Computed values

Within transition-state theory on r2SCAN+rVV10, the reaction O-H* + Ru(dmpd)2 → O-Ru(dmpd)* + Hdmpd (Ru(dmpd)2 = bis(2,4-dimethylpentadienyl)ruthenium) at a full inhibitor layer of bis(dimethylamino)dimethylsilane (bound by SiMe2(NMe2)2 + H* → SiC4H12N* + C2H7N; 2.1 per nm²) on amorphous SiO2 surface bearing 4.1 OH groups per nm² (1.45 nm² cell, gas at 10 Pa) (remark: not checked against measurements; from a constrained structure, not a true saddle; one patch of a glass that a learned potential made; the separated products may be too high; the slab has a lower form; with estimated vibrations) is found to have a common logarithm of the net per-site reaction rate in s⁻¹ at 150 °C, competition from other reactions ignored of -13.8, a common logarithm of the net per-site reaction rate in s⁻¹ at 250 °C, competition from other reactions ignored of -11.2 and a common logarithm of the net per-site reaction rate in s⁻¹ at 350 °C, competition from other reactions ignored of -9.6.